## F–Se pair (neutral atoms, isolated), lowest state found, classical two-body scattering using the repulsive portion of V(R), COM collision energy
scalar-relativistic r²SCAN results
remark: not checked against measurements
momentum-transport cross section for collisions at 100 eV: 2.58 Å²
momentum-transport cross section for collisions at 300 eV: 1.58 Å²
momentum-transport cross section for collisions at 1000 eV: 0.753 Å²
momentum-transport cross section for collisions at 3000 eV: 0.339 Å²